We ran OFR2 on Ba2Sr6Mg intermetallic [Immm] (remark: doubtful: it includes the strain energy of another functional's geometry) and found that its mixing enthalpy with respect to I4/mmm Ba8Mg and I4/mmm Sr8Mg is 7.511 meV/atom.